Computed values

crystal; space group; case; method; remark; isotropic ⁶⁹Ga hyperfine coupling a [MHz]; axial ⁶⁹Ga hyperfine coupling b (A∥ = a + 2b) [MHz]
wurtzite GaN; P6_3mc, No. 186; N self-interstitial next to Sc replacing Ga, charge 0, spin 1/2, about C1 symmetry, nucleus: Ga with 4 N at 1.93 to 1.96 Å, 4.48 Å from the atom with the most spin; HSE; the isotropic part lacks core polarization; 9.04; 1.52
ZB GaAs; -; interstitial Ti, charge +2, spin 1, about C3v symmetry, nucleus: Ga with 4 As at 2.36 to 2.53 Å and 1 Ti at 2.71 Å, 2.71 Å from the atom with the most spin; DD-PBE0 on HSE06 geometries; the isotropic part lacks core polarization; -12.8; 0.04
beta-Ga2O3; C2/m, No. 12; Li replacing Ga next to Be replacing Ga, charge 0, spin 1/2, on the Ga site with 4 O at a mean 1.84 Å and the Ga site with 4 O at a mean 1.84 Å, about C1 symmetry, nucleus: Ga with 4 O at 1.82 to 1.87 Å, 1.87 Å from the atom with the most spin; PBEsol on HSE06 geometries; the isotropic part lacks core polarization; -63.0; 1.26